First-principles data

| compound | symmetry | system | theory | remark | dissolution energy of Cu at the rate-limiting saddle point (reference: bulk copper) [eV] |
|---|---|---|---|---|---|
| Ta (tantalum) | #229 | migration of the copper interstitial | RPBE on r²SCAN geometries | not checked against measurements | 3.52 |